- TaNbCr$_{4}$ [F$\bar{4}$3m]: r2SCAN compression modulus 252 GPa